First-principles data

crystal & symmetry & method & remark & bulk modulus B [GPa] \\
\hline
monoclinic ordered Sn$_{0.25}$Ge$_{0.125}$Si$_{0.625}$ & Cm & GFN1-xTB (tight binding) & - & 71 \\
Heusler LiAg$_2$In & - & PBEsol & - & 76 \\
trigonal BeZnSeTe & P3m1 & WC & doubtful & 65 \\
CdZnO2 & R-3m & PBE & - & 160 \\